Task: estimate the r²SCAN result for La₄IrAu [P2₁/m].
Answer: DOS at EF with SOC 1.07 per eV per atom

Q: What does r²SCAN give for Na₂LaNpS₄ [P2/m]?
A: The max. atomic-sphere spin moment ms is 3.67 Bohr magnetons.

Task: estimate the r²SCAN result for LaNi5As2 [Immm].
Answer: Bader volume averaged over La sites 19.9 Å3, Bader volume averaged over Ni sites 12.7 Å3 and Bader volume averaged over As sites 16.8 Å3

Q: What does r²SCAN give for Ti₄IrIn [C2/m]?
A: The second-order elastic constant C44 is 92.2 GPa, the second-order elastic constant C55 is 82.2 GPa, the second-order elastic constant C66 is 113 GPa, the second-order elastic constant C15 is -37.8 GPa, the second-order elastic constant C25 is -0.3 GPa and the second-order elastic constant C35 is 39.8 GPa.

Q: What does r2SCAN+rVV10 give for C₇H₄N₃OTl [P1̄]?
A: The conduction-band effective mass is 2.60 m₀.

Q: What does r2SCAN+rVV10 give for TeSeO [P2₁/m]?
A: The energy separation ΔE to the next valence band is 0.34 eV.

Task: estimate the r²SCAN result for ScNb₃Ru₄ [Pmmm].
Answer: resistivity–mean free path product along the worst axis 19.9 ×10⁻¹⁶ Ω m² and spin polarization P of the electric current -5 %

Task: estimate the r²SCAN result for Fr₃AlH₆ [Fm3̄m].
Answer: E above hull 11 meV atom⁻¹, density 5.65 g cm⁻³ and heat of formation with spin-orbit effects included -0.258 eV/atom